Computed values

hybrid DFT (HSE06) gives a C20H22CdN8O6(012) slab (P-1) (outermost layer H (out of CH), subsurface H (out of CNH), C (out of C2N), H (out of CH), H, N (out of O2NH), H, C (out of CH), C, H (out of CH), H, O2H (out of O2NH), H, C (out of CH), CN (out of C2N), CN (out of CNH), CO, C, NH, C (out of CH) and CdC2H2, from the bulk band edges) a VBM depth below vacuum of 5.40 eV.
r²SCAN+rVV10 predicts that BaCaPtAl (R3m) has a local magnetic moment on Ba of 0.10 μ_B, a local magnetic moment on Ca of 0.03 μ_B and a local magnetic moment on Pt of 0.04 μ_B.